## anatase TiO2 with 3 P for Ti and 1 Li for Ti in 16 formula units, lowest arrangement found, stress-free, space group P1
r²SCAN+rVV10 results
remark: not checked against measurements
shortest lattice constant: 3.747 Å
middle lattice constant: 3.800 Å
longest lattice constant: 9.908 Å
volume per formula unit: 35.22 Å³
largest displacement from an ideal site: 1.04 Å